First-principles data

Task: estimate the vdW-DF2 result for IrTi7 (Fm-3m) (remark: doubtful: it includes the strain energy of another functional's geometry).
Answer: energy of formation -0.12 eV per atom

Task: estimate the rMS-RPBEl result for Sc2Pd3Ag (P4mm).
Answer: energy of formation -0.70 eV per atom

Task: estimate the r2SCAN+D3(BJ) result for BaPbCl (R-3m).
Answer: energy of formation -1.78 eV per atom

Task: estimate the TPSS result for MgHf2B6 (P6/mmm).
Answer: energy of formation -0.73 eV per atom

Task: estimate the r2SCAN result for Mg2CdSe3 (C2/m).
Answer: energy of formation -1.17 eV per atom

Task: estimate the r2SCAN+D3(BJ) result for C5H5ClIP (P21/m).
Answer: energy of formation -0.02 eV per atom

Task: estimate the r2SCAN result for TaRh (Pm-3m).
Answer: energy of formation -0.25 eV per atom

Q: What does r2SCAN+rVV10 give for TiTaMoCo (Imm2)?
A: The energy of formation is -0.08 eV per atom.

Task: estimate the HSE06 result for Nb5Cd (Cmmm).
Answer: energy of formation 0.08 eV per atom

Task: estimate the PET-OMAD-S (machine-learned potential) result for In6GaN6Sb (R3m).
Answer: energy of formation 0.02 eV per atom

Q: What does r2SCAN give for MnRuRhGa (R3m)?
A: The energy of formation is -0.51 eV per atom.

Task: estimate the PET-OMat-S (machine-learned potential) result for SrNiPdSi (P-3m1).
Answer: energy of formation -0.57 eV per atom

Task: estimate the WC result for KScSSe (R3m) (remark: doubtful: it includes the strain energy of another functional's geometry).
Answer: energy of formation -1.74 eV per atom

Q: What does HSE06 give for Ba4AgAu2Bi (R3m) (R3m order with 25% unlike pairs) (remark: doubtful: it includes the strain energy of another functional's geometry)?
A: The energy of formation is -0.68 eV per atom.

Q: What does MACE-MPA-0 (machine-learned potential) give for Cs3RbLi2BiAs (P3m1)?
A: The energy of formation is -0.35 eV per atom.

Q: What does r2SCAN give for ordered Cs1.5Rb0.25K0.25HgP (Cm) (remark: doubtful: it includes the strain energy of another functional's geometry)?
A: The energy of formation is -0.32 eV per atom.